DFT results

[r²SCAN+rVV10] RbMgCl3 (10-10) surface (#194), terminated by Rb2Cl2 over 2 Cl, from the bulk band edges: ionization potential (IP) = 6.60 eV